Compound	Space group	System	Method	Remark	Result
Ti₄MgSiC₂	P-6m2, No. 187	-	LDA	-	near-Fermi-level density of states (DOS, window half-width ≈ 0.2 eV) 0.562 states/eV per atom
rutile-type palladium(II) fluoride	P4₂/mnm, No. 136	-	r2SCAN	doubtful: a missing or small moment may come from starting with too little spin, or none	near-Fermi-level density of states (DOS, window half-width ≈ 0.2 eV) 0.850 states/eV per atom
CdSe	Fm-3m	-0.75% uniaxial strain along [001]	OFR2	-	near-Fermi-level density of states (DOS, window half-width ≈ 0.2 eV) 0.261 states/eV per atom; mean magnitude of the group velocity on the Fermi surface 3.584 10⁵ m/s; strain energy 0.531 meV atom⁻¹; uniaxial stress (tension positive) -0.821 GPa
Ta₂MnNi	P4/mmm, No. 123	-	SOGGA	-	near-Fermi-level density of states (DOS, window half-width ≈ 0.2 eV) 0.921 states/eV per atom; mean magnitude of the group velocity on the Fermi surface 3.247 10⁵ m/s
Sc₂Ni₄AlSi₃	P-4m2, No. 115	-	vdW-DF-C09	-	near-Fermi-level density of states (DOS, window half-width ≈ 0.2 eV) 0.578 states/eV per atom
Ni₂AuIn	P4/mmm, No. 123	-	HSE06	-	near-Fermi-level density of states (DOS, window half-width ≈ 0.2 eV) 0.174 states/eV per atom; mean magnitude of the group velocity on the Fermi surface 6.995 10⁵ m/s
MoIr₂Co	Cmcm, No. 63	+1.5% biaxial strain in the (001) plane	LAK	-	near-Fermi-level density of states (DOS, window half-width ≈ 0.2 eV) 0.849 states/eV per atom
AgTl₅	P4/mmm, No. 123	on the lattice of AgIn5	WC	-	near-Fermi-level density of states (DOS, window half-width ≈ 0.2 eV) 0.437 states/eV per atom
In₄GaSb₅	R-3m, No. 166	-	r2SCAN	-	near-Fermi-level density of states (DOS, window half-width ≈ 0.2 eV) 0.568 states/eV per atom
RhPdIn2	Fm-3m	-	LAK	-	near-Fermi-level density of states (DOS, window half-width ≈ 0.2 eV) 0.480 states/eV per atom; mean magnitude of the group velocity on the Fermi surface 7.242 10⁵ m/s
W2Ru5Ni	Amm2	+2% biaxial strain in the (001) plane	LDA	doubtful: the average over energy may be far from the value at the Fermi level itself, and can even change the other way	near-Fermi-level density of states (DOS, window half-width ≈ 0.2 eV) 0.761 states/eV per atom
Ba₂Mo₂NO₅	P4/mmm, No. 123	-	LDA	-	near-Fermi-level density of states (DOS, window half-width ≈ 0.2 eV) 0.257 states/eV per atom
Ta4CdC2As	P-6m2	-	vdW-DF3-opt2	-	near-Fermi-level density of states (DOS, window half-width ≈ 0.2 eV) 0.336 states/eV per atom
cubic barium metaplumbate	Pm-3m, No. 221	-	PBEsol	-	near-Fermi-level density of states (DOS, window half-width ≈ 0.2 eV) 0.363 states/eV per atom
alpha′-Ag₃In	-	-	PBEsol	-	near-Fermi-level density of states (DOS, window half-width ≈ 0.2 eV) 0.289 states/eV per atom; mean magnitude of the group velocity on the Fermi surface 12.67 10⁵ m/s
WPd	P4/nmm	-	r2SCAN	-	near-Fermi-level density of states (DOS, window half-width ≈ 0.2 eV) 0.995 states/eV per atom; mean magnitude of the group velocity on the Fermi surface 2.950 10⁵ m/s
Ru₆PtNi₂	P-3m1, No. 164	at 6 GPa	TASK	-	near-Fermi-level density of states (DOS, window half-width ≈ 0.2 eV) 1.149 states/eV per atom
Ni₂CuIn₄	R-3m, No. 166	-	LDA	-	near-Fermi-level density of states (DOS, window half-width ≈ 0.2 eV) 0.524 states/eV per atom
TiNi₂Pt	P4/mmm, No. 123	+3% biaxial strain in the (001) plane	r2SCAN	doubtful: the average over energy may be far from the value at the Fermi level itself, and can even change the other way	near-Fermi-level density of states (DOS, window half-width ≈ 0.2 eV) 0.508 states/eV per atom
BaIrBi₂	Cmcm, No. 63	-	optPBE-vdW	-	near-Fermi-level density of states (DOS, window half-width ≈ 0.2 eV) 0.493 states/eV per atom
Co2NiCu	P4mm	-	r2SCAN	-	near-Fermi-level density of states (DOS, window half-width ≈ 0.2 eV) 0.580 states/eV per atom; mean magnitude of the group velocity on the Fermi surface 4.545 10⁵ m/s; spin polarization around the Fermi energy -52.29 %; max. atomic spin moment ms 1.946 μ_B; orbital magnetic moment of the most magnetic element 0.078 μ_B
Mo₃W₃Si₂	R32, No. 155	+1% biaxial strain in the (0001) plane	HSEsol+SOC	-	near-Fermi-level density of states (DOS, window half-width ≈ 0.2 eV) 0.329 states/eV per atom; strain energy 4.507 meV atom⁻¹; mean in-plane stress (negative in compression) 4.952 GPa
Fe2Te	Cmcm	-	HSE06	-	near-Fermi-level density of states (DOS, window half-width ≈ 0.2 eV) 0.319 states/eV per atom; spin polarization around the Fermi energy 5.68 %; max. atomic spin moment ms 3.031 μ_B
GaBiC	R-3m, No. 166	-	r2SCAN+rVV10	-	near-Fermi-level density of states (DOS, window half-width ≈ 0.2 eV) 0.476 states/eV per atom
NbRu2Mg	Fm-3m	-	r2SCAN	-	near-Fermi-level density of states (DOS, window half-width ≈ 0.2 eV) 0.711 states/eV per atom; mean magnitude of the group velocity on the Fermi surface 4.225 10⁵ m/s; shear modulus (VRH average) 89.24 GPa; Young's modulus E in the Hill approximation 233.4 GPa; elastic modulus C11 325.0 GPa; elastic modulus C12 140.9 GPa
TiMn2Mg	P4/mmm	-	WC	doubtful	near-Fermi-level density of states (DOS, window half-width ≈ 0.2 eV) 0.892 states/eV per atom; mean magnitude of the group velocity on the Fermi surface 2.625 10⁵ m/s; spin polarization around the Fermi energy -49.85 %; max. atomic spin moment ms 2.145 μ_B
Sn₄CSi₃	Amm2, No. 38	-1% biaxial strain in the (001) plane	r2SCAN	-	near-Fermi-level density of states (DOS, window half-width ≈ 0.2 eV) 0.074 states/eV per atom; strain energy 1.839 meV atom⁻¹; mean in-plane stress (negative in compression) -1.185 GPa
Ta₅Mn₄Ir	P4/mmm, No. 123	-	HLE17	-	near-Fermi-level density of states (DOS, window half-width ≈ 0.2 eV) 0.684 states/eV per atom
Pt₃HgIn₂	P4/mmm, No. 123	-	HSE06	-	near-Fermi-level density of states (DOS, window half-width ≈ 0.2 eV) 0.287 states/eV per atom
Ti₃AuIn₂	P4/mmm, No. 123	+1.5% biaxial strain in the (001) plane	LDA	-	near-Fermi-level density of states (DOS, window half-width ≈ 0.2 eV) 0.939 states/eV per atom
ZnNbF₆	Fm-3m, No. 225	-	rSCAN	doubtful: the average over energy may be far from the value at the Fermi level itself, and can even change the other way	near-Fermi-level density of states (DOS, window half-width ≈ 0.2 eV) 1.860 states/eV per atom
Fe₄Co₃Ni	I4/mmm, No. 139	-	BEEF-vdW	-	near-Fermi-level density of states (DOS, window half-width ≈ 0.2 eV) 1.028 states/eV per atom; spin polarization around the Fermi energy -75.01 %; max. atomic spin moment ms 2.707 μ_B